{"compound": "reaction PO(g) → P(g) + O(g)", "method": "r2SCAN-D4//ωB97X-D3(BJ)", "remark": "not checked against measurements", "bond dissociation energy at 0 K [eV]": 6.09}